## Si(100)-(2×1), with one H on each dimer atom, then modified (added HF: 0.8 per nm²), recoil ejection of F from the surface, kick along the outward normal to the F atom, which has 1 F-Si bond to the surface and is outermost, 1.18 nm² cell at 0 K, one trajectory after a recoil of 7.33 eV
r²SCAN molecular dynamics results
greatest force pulling the F back: 3.71 eV/Å
rise of the F at the greatest force: 0.62 Å
angle of its flight from the normal (as the F comes clear): 20 degrees
kinetic energy of its lateral motion (as the F comes clear): 0.13 eV
kinetic energy of the slab (as the F comes clear): 0.41 eV
largest displacement in the slab (as the F comes clear): 1.68 Å